| Crystal | Space group | Case | Functional | Remark | Result |
|---|---|---|---|---|---|
| MgOsO3 | R-3c | - | DFT-PBE | - | mean atomic volume 10.7 Å3/atom |
| MnP-type PdSi | Pnma, No. 62 | (010) surface plane, slab thickness = 3.5 Å | DFT-PBE | - | E_vac − E_F 4.61 eV |
| InGaAl2SbAs3 | Pm | Te substituting for Sb, 1 in 4 | DFT-PBEsol | - | theoretical HOMO-LUMO energy gap ΔE_HL 0.000 eV |
| alpha-GeTe | - | (11-20) surface plane, slab thickness = 8.3 Å | DFT-PBEsol | - | ionization energy 4.60 eV |
| ZnO | - | (10-10) film, about 8 Å thick, with Se for the outermost O | DFT-PBEsol | - | E_vac − E_F 4.14 eV |
| η-Hf3N2 | - | - | DFT-r2SCAN | - | DOS within ~0.4 eV of E_F 0.299 states/eV per atom |
| Mo2SnTe8W | Pm, No. 6 | - | DFT (LDA) | doubtful: it includes the strain energy of another functional's geometry | heat of formation -0.04 eV atom⁻¹ |
| C2SiTi | P63mc, No. 186 | (11-20) surface plane, slab thickness = 4.9 Å | DFT-PBE | - | EA 4.24 eV |